Computed values

[PET-OMAD-S (machine-learned potential)] monoclinic In3Al3AsSb5 (space group #6): volume = 30.5 Å³/atom
[PET-OMat-S (machine-learned potential)] Fe2Co4PbSi (space group R-3m): volume = 12.7 Å³/atom